Calculations on La3Zn [P4/mmm, no. 123] with DFT (r2SCAN) yield a plasma frequency of 3.44 eV, a rms Fermi velocity of 4.39 ×10⁵ m/s, a resistivity times mean free path of 19.4 ×10⁻¹⁶ Ω m², a lowest plasma frequency of 1.71 eV, a highest plasma frequency of 4.04 eV and a resistivity times mean free path along best axis of 14.2 ×10⁻¹⁶ Ω m².

Calculations on BaAg2P2 [I4/mmm, no. 139] with DFT (r2SCAN) yield a plasma frequency of 2.04 eV, a rms Fermi velocity of 4.97 ×10⁵ m/s, a resistivity times mean free path of 61.7 ×10⁻¹⁶ Ω m², a lowest plasma frequency of 1.87 eV, a highest plasma frequency of 2.12 eV and a resistivity times mean free path along best axis of 57.4 ×10⁻¹⁶ Ω m².

Calculations on La8Mg2Zn [C2/m, no. 12] with DFT (r2SCAN) yield a plasma frequency of 2.42 eV, a rms Fermi velocity of 2.76 ×10⁵ m/s, a resistivity times mean free path of 24.7 ×10⁻¹⁶ Ω m², a lowest plasma frequency of 2.14 eV, a highest plasma frequency of 2.56 eV and a resistivity times mean free path along best axis of 21.8 ×10⁻¹⁶ Ω m².

Calculations on Sc3Ir2Si4 [Pnma, no. 62] with DFT (r2SCAN) yield a plasma frequency of 1.95 eV, a rms Fermi velocity of 2.48 ×10⁵ m/s, a resistivity times mean free path of 35.6 ×10⁻¹⁶ Ω m², a lowest plasma frequency of 1.43 eV, a highest plasma frequency of 2.57 eV and a resistivity times mean free path along best axis of 23.0 ×10⁻¹⁶ Ω m².

Calculations on Sc6Fe2Si [Immm, no. 71] with DFT (r2SCAN) yield a plasma frequency of 1.52 eV, a rms Fermi velocity of 1.60 ×10⁵ m/s, a resistivity times mean free path of 38.7 ×10⁻¹⁶ Ω m², a lowest plasma frequency of 1.15 eV, a highest plasma frequency of 1.75 eV and a resistivity times mean free path along best axis of 30.6 ×10⁻¹⁶ Ω m².

Calculations on TaAl28 [I-43m] with DFT (r2SCAN) yield a plasma frequency of 4.79 eV, a rms Fermi velocity of 5.95 ×10⁵ m/s and a resistivity times mean free path of 14.0 ×10⁻¹⁶ Ω m².

With DFT (r2SCAN), we obtain for Y2Au4Ga5 [Fmmm, no. 69] a plasma frequency of 4.21 eV, a rms Fermi velocity of 6.63 ×10⁵ m/s, a resistivity times mean free path of 19.6 ×10⁻¹⁶ Ω m², a lowest plasma frequency of 3.79 eV, a highest plasma frequency of 4.61 eV and a resistivity times mean free path along best axis of 17.2 ×10⁻¹⁶ Ω m².

With DFT (r2SCAN), we obtain for Cu5In [Cmmm, no. 65] a plasma frequency of 8.53 eV, a rms Fermi velocity of 11.1 ×10⁵ m/s, a resistivity times mean free path of 7.71 ×10⁻¹⁶ Ω m², a lowest plasma frequency of 8.43 eV, a highest plasma frequency of 8.60 eV and a resistivity times mean free path along best axis of 7.56 ×10⁻¹⁶ Ω m².

Calculations on NbAu8 [I4/mmm] with DFT (r2SCAN) yield a plasma frequency of 3.09 eV, a rms Fermi velocity of 3.49 ×10⁵ m/s, a resistivity times mean free path of 20.8 ×10⁻¹⁶ Ω m², a lowest plasma frequency of 2.69 eV, a highest plasma frequency of 3.75 eV and a resistivity times mean free path along best axis of 14.1 ×10⁻¹⁶ Ω m².

With DFT (r2SCAN), we obtain for Ni5Zn2Si [I4/mmm, no. 139] a plasma frequency of 4.86 eV, a rms Fermi velocity of 4.48 ×10⁵ m/s, a resistivity times mean free path of 9.98 ×10⁻¹⁶ Ω m², a lowest plasma frequency of 4.30 eV, a highest plasma frequency of 5.82 eV and a resistivity times mean free path along best axis of 7.53 ×10⁻¹⁶ Ω m².

Calculations on ScHf3Zr2N6 [C2/m, no. 12] with DFT (r2SCAN) yield a plasma frequency of 5.84 eV, a rms Fermi velocity of 7.32 ×10⁵ m/s, a resistivity times mean free path of 11.4 ×10⁻¹⁶ Ω m², a lowest plasma frequency of 4.80 eV, a highest plasma frequency of 6.61 eV and a resistivity times mean free path along best axis of 9.48 ×10⁻¹⁶ Ω m².

With DFT (r2SCAN), we obtain for MnRh6Ga5 [Cmmm, no. 65] a plasma frequency of 4.09 eV, a rms Fermi velocity of 7.10 ×10⁵ m/s, a resistivity times mean free path of 22.8 ×10⁻¹⁶ Ω m², a lowest plasma frequency of 3.72 eV, a highest plasma frequency of 4.47 eV and a resistivity times mean free path along best axis of 18.9 ×10⁻¹⁶ Ω m².

With DFT (r2SCAN), we obtain for Ni3Pt13 [Amm2, no. 38] a plasma frequency of 5.00 eV, a rms Fermi velocity of 3.52 ×10⁵ m/s, a resistivity times mean free path of 8.37 ×10⁻¹⁶ Ω m², a lowest plasma frequency of 4.77 eV, a highest plasma frequency of 5.12 eV and a resistivity times mean free path along best axis of 7.97 ×10⁻¹⁶ Ω m².

Calculations on Ti2NbBi [P4/mmm, no. 123] with DFT (r2SCAN) yield a plasma frequency of 3.87 eV, a rms Fermi velocity of 3.83 ×10⁵ m/s, a resistivity times mean free path of 13.7 ×10⁻¹⁶ Ω m², a lowest plasma frequency of 3.44 eV, a highest plasma frequency of 4.60 eV and a resistivity times mean free path along best axis of 9.75 ×10⁻¹⁶ Ω m².

With DFT (r2SCAN), we obtain for CoPtZn2 [P4/mmm] a plasma frequency of 5.07 eV, a rms Fermi velocity of 6.74 ×10⁵ m/s, a resistivity times mean free path of 14.6 ×10⁻¹⁶ Ω m², a lowest plasma frequency of 4.75 eV, a highest plasma frequency of 5.66 eV and a resistivity times mean free path along best axis of 11.3 ×10⁻¹⁶ Ω m².

With DFT (r2SCAN), we obtain for Ba7Pd4Pt [Cm, no. 8] a plasma frequency of 2.26 eV, a rms Fermi velocity of 3.80 ×10⁵ m/s, a resistivity times mean free path of 38.3 ×10⁻¹⁶ Ω m², a lowest plasma frequency of 1.86 eV, a highest plasma frequency of 2.59 eV and a resistivity times mean free path along best axis of 31.6 ×10⁻¹⁶ Ω m².

Calculations on Ti3CoPt [P21/m, no. 11] with DFT (r2SCAN) yield a plasma frequency of 1.61 eV, a rms Fermi velocity of 1.55 ×10⁵ m/s, a resistivity times mean free path of 32.1 ×10⁻¹⁶ Ω m², a lowest plasma frequency of 1.43 eV, a highest plasma frequency of 1.76 eV and a resistivity times mean free path along best axis of 27.3 ×10⁻¹⁶ Ω m².

With DFT (r2SCAN), we obtain for La8RhIr3Au4 [R-3m] a plasma frequency of 3.17 eV, a rms Fermi velocity of 5.04 ×10⁵ m/s, a resistivity times mean free path of 27.0 ×10⁻¹⁶ Ω m², a lowest plasma frequency of 3.03 eV, a highest plasma frequency of 3.43 eV and a resistivity times mean free path along best axis of 22.4 ×10⁻¹⁶ Ω m².

Calculations on K3Pu2ZrS6 [C2/m, no. 12] with r2SCAN+rVV10 yield a plasma frequency of 0.68 eV, a rms Fermi velocity of 1.20 ×10⁵ m/s, a resistivity times mean free path of 152 ×10⁻¹⁶ Ω m², a lowest plasma frequency of 0.40 eV, a highest plasma frequency of 0.80 eV and a resistivity times mean free path along best axis of 107 ×10⁻¹⁶ Ω m².

With DFT (r2SCAN), we obtain for WMo2Ga8 [C2/m, no. 12] a plasma frequency of 1.07 eV, a rms Fermi velocity of 3.22 ×10⁵ m/s, a resistivity times mean free path of 152 ×10⁻¹⁶ Ω m², a lowest plasma frequency of 0.88 eV, a highest plasma frequency of 1.22 eV and a resistivity times mean free path along best axis of 123 ×10⁻¹⁶ Ω m².

Calculations on Rh2AuAl3 [P4/mmm, no. 123] with DFT (r2SCAN) yield a plasma frequency of 5.62 eV, a rms Fermi velocity of 8.10 ×10⁵ m/s, a resistivity times mean free path of 13.6 ×10⁻¹⁶ Ω m², a lowest plasma frequency of 5.44 eV, a highest plasma frequency of 5.95 eV and a resistivity times mean free path along best axis of 12.4 ×10⁻¹⁶ Ω m².

Calculations on CuPd2Te2 [Ibam] with DFT (r2SCAN) yield a plasma frequency of 4.38 eV, a rms Fermi velocity of 5.05 ×10⁵ m/s, a resistivity times mean free path of 14.2 ×10⁻¹⁶ Ω m², a lowest plasma frequency of 3.56 eV, a highest plasma frequency of 5.39 eV and a resistivity times mean free path along best axis of 9.41 ×10⁻¹⁶ Ω m².

With r2SCAN+rVV10, we obtain for SnTe2Se [Cmcm, no. 63] a plasma frequency of 3.66 eV, a rms Fermi velocity of 6.25 ×10⁵ m/s, a resistivity times mean free path of 25.7 ×10⁻¹⁶ Ω m², a lowest plasma frequency of 1.28 eV, a highest plasma frequency of 4.63 eV and a resistivity times mean free path along best axis of 16.7 ×10⁻¹⁶ Ω m².

Calculations on TaMnB2 [Pnma, no. 62] with DFT (r2SCAN) yield a plasma frequency of 2.30 eV, a rms Fermi velocity of 2.38 ×10⁵ m/s, a resistivity times mean free path of 23.9 ×10⁻¹⁶ Ω m², a lowest plasma frequency of 1.89 eV, a highest plasma frequency of 2.51 eV and a resistivity times mean free path along best axis of 20.2 ×10⁻¹⁶ Ω m².

With DFT (r2SCAN), we obtain for Fe5B2 [Cmmm, no. 65] a plasma frequency of 4.04 eV, a rms Fermi velocity of 4.11 ×10⁵ m/s, a resistivity times mean free path of 14.3 ×10⁻¹⁶ Ω m², a lowest plasma frequency of 3.50 eV, a highest plasma frequency of 4.53 eV and a resistivity times mean free path along best axis of 11.4 ×10⁻¹⁶ Ω m².

Calculations on Sn4AsTeSe2 [P2/m] with r2SCAN+rVV10 yield a plasma frequency of 4.18 eV, a rms Fermi velocity of 7.60 ×10⁵ m/s, a resistivity times mean free path of 22.7 ×10⁻¹⁶ Ω m², a lowest plasma frequency of 3.84 eV, a highest plasma frequency of 4.37 eV and a resistivity times mean free path along best axis of 20.4 ×10⁻¹⁶ Ω m².

Calculations on CaCu2Zn10 [Fmmm, no. 69] with DFT (r2SCAN) yield a plasma frequency of 5.89 eV, a rms Fermi velocity of 7.51 ×10⁵ m/s, a resistivity times mean free path of 11.4 ×10⁻¹⁶ Ω m², a lowest plasma frequency of 5.60 eV, a highest plasma frequency of 6.31 eV and a resistivity times mean free path along best axis of 10.6 ×10⁻¹⁶ Ω m².

With DFT (r2SCAN), we obtain for Co2NiPdN [P4/mmm] a plasma frequency of 2.86 eV, a rms Fermi velocity of 2.23 ×10⁵ m/s, a resistivity times mean free path of 16.5 ×10⁻¹⁶ Ω m², a lowest plasma frequency of 2.85 eV, a highest plasma frequency of 2.86 eV and a resistivity times mean free path along best axis of 16.1 ×10⁻¹⁶ Ω m².

Calculations on Hf4InAsN2 [P-6m2, no. 187] with DFT (r2SCAN) yield a plasma frequency of 3.35 eV, a rms Fermi velocity of 4.52 ×10⁵ m/s, a resistivity times mean free path of 21.3 ×10⁻¹⁶ Ω m², a lowest plasma frequency of 2.80 eV, a highest plasma frequency of 3.59 eV and a resistivity times mean free path along best axis of 19.3 ×10⁻¹⁶ Ω m².

With DFT (r2SCAN), we obtain for Zr2Ti3Si4 [P21/c, no. 14] a plasma frequency of 2.82 eV, a rms Fermi velocity of 2.98 ×10⁵ m/s, a resistivity times mean free path of 19.3 ×10⁻¹⁶ Ω m², a lowest plasma frequency of 2.43 eV, a highest plasma frequency of 3.22 eV and a resistivity times mean free path along best axis of 14.8 ×10⁻¹⁶ Ω m².

Calculations on TaVIr2 [P4/mmm, no. 123] with DFT (r2SCAN) yield a plasma frequency of 4.71 eV, a rms Fermi velocity of 5.12 ×10⁵ m/s, a resistivity times mean free path of 12.5 ×10⁻¹⁶ Ω m², a lowest plasma frequency of 3.45 eV, a highest plasma frequency of 5.22 eV and a resistivity times mean free path along best axis of 10.1 ×10⁻¹⁶ Ω m².

Calculations on Sc5PdGa2 [I4/mcm, no. 140] with DFT (r2SCAN) yield a plasma frequency of 1.78 eV, a rms Fermi velocity of 1.89 ×10⁵ m/s, a resistivity times mean free path of 32.1 ×10⁻¹⁶ Ω m², a lowest plasma frequency of 1.51 eV, a highest plasma frequency of 1.89 eV and a resistivity times mean free path along best axis of 29.9 ×10⁻¹⁶ Ω m².